Simulation summary

formula & space group & system & functional & result \\
\hline
MoNbCN & C2, No. 5 & -3% biaxial strain in the (001) plane & WC & density of states within about 0.2 eV of the Fermi level 0.172 states/eV per atom \\
Ag$_3$Sb & Pm$\bar{3}$m, No. 221 & at 5 GPa & revTPSS & density of states within about 0.2 eV of the Fermi level 0.276 states/eV per atom \\
AlSnAsSe & P4/mmm, No. 123 & - & DFT (PBE) & density of states within about 0.2 eV of the Fermi level 0.263 states/eV per atom; mean Fermi velocity 9.427 10⁵ m/s; shear modulus (Hill average) 36.41 GPa; Young's modulus (Hill average) 91.32 GPa; elastic constant C11 109.8 GPa; elastic constant C12 53.72 GPa \\
Ta2Nb2CN3 & P4/mmm & at 8 GPa & DFT (PBE) & density of states within about 0.2 eV of the Fermi level 0.464 states/eV per atom \\
AlRh$_2$Mg & Fm$\bar{3}$m, No. 225 & - & DFT (PBEsol) & density of states within about 0.2 eV of the Fermi level 0.278 states/eV per atom; mean Fermi velocity 8.332 10⁵ m/s \\
SbNbS$_4$ & P$\bar{6}$m2, No. 187 & - & DFT-LDA & density of states within about 0.2 eV of the Fermi level 0.681 states/eV per atom \\
Nb2W3C2N3 & Pm & +3% biaxial strain in the (010) plane, other dimensions held & DFT-LDA & density of states within about 0.2 eV of the Fermi level 0.174 states/eV per atom; mean in-plane stress, positive in tension 24.19 GPa \\
Ru$_3$FeNi$_4$ & R$\bar{3}$m, No. 166 & at 2.5 GPa & DFT (PBEsol) & density of states within about 0.2 eV of the Fermi level 1.448 states/eV per atom; spin polarisation near the Fermi level -15.09 %; largest spin moment on one atom 2.526 μB \\